First-principles data

HISS run on single F-for-O substitution in an amorphous oxide with cation composition In:Ga:Zn = 4:2:3, first coordination shell of the O site before defect formation: Ga 1.88 Å, Zn 2.05 Å, Zn 2.06 Å, In 2.41 Å (remark: a learned potential made the glass; not checked against measurements; one site in one model) finished: Fermi level, counted upwards from the conduction band minimum, at which the ion takes two electrons and parts into a neutral O vacancy and a distant ion (charge +1) = 0.34 eV